First-principles data

Q: What does r2SCAN give for orthorhombic lanthanum lutetium oxide (remark: without LO-TO splitting)?
A: The top optical phonon is 623 cm⁻¹.

Q: What does r2SCAN+rVV10 give for the (10-10) facet of rhombohedral ScAs3S6 in R-3 (remark: perhaps lowered by a distortion)?
A: The surface energy is 0.2 J/m².

As measured, MgTiO3 (R-3) has a band gap of 3.7 eV (298 K).
Task: estimate the HSE06 result for geikielite (magnesium metatitanate) in R-3.
Answer: computed least direct gap 5.30 eV

Task: estimate the DD-RSH-CAM with spin-orbit coupling result for tetragonal Al2CuAgTe4 in I-4.
Answer: computed excess of the least direct gap over the band gap by DD-RSH-CAM 0.00 eV